Simulation summary

Within HSE06, the (110) surface of ScZr4Co5 (space group P4/mmm) (8.9 Å film) is found to have a magnetic moment of 0.35 Bohr magnetons per atom.
Within rev-vdW-DF2, hexagonal MnNi₆Ga (space group P-6m2, #187) is found to have a magnetic moment of 0.62 Bohr magnetons per atom.
Within PBEsol, AgCoF4 (space group Cmmm) (remark: not the ground state) is found to have a magnetic moment of 0.65 Bohr magnetons per atom.
Within r2SCAN+D3(BJ)-ATM, the (10-11) surface of CaIr2O6 (space group P-31m) (6.6 Å film) (remark: doubtful: the cells may be in different spin or electronic states, so their differences needn't come from the stated change) is found to have a magnetic moment of 0.44 Bohr magnetons per atom.
rhombohedral BaGdO₂ (space group R-3m, #166) was studied in HSE06, where its magnetic moment equals 1.76 Bohr magnetons per atom.
tetragonal Ni₂AuZn (space group P4/mmm, #123) was studied in WC, where its magnetic moment equals 0.13 Bohr magnetons per atom.
triclinic MnFeAu₄Ag₁₂ (space group P-1, #2) was studied in PBEsol, where its magnetic moment equals 0.40 Bohr magnetons per atom.
Within optB88-vdW, the (010) surface of CrFe2Rh3 (space group Cmmm) (11.2 Å film) (remark: doubtful) is found to have a magnetic moment of 1.12 Bohr magnetons per atom.